DFT results

ordered Ge0.5Si0.5O2 (P21/c, monoclinic), (001) surface, d_slab = 4.7 Å by HSE06@PBE => electron affinity 3.3 eV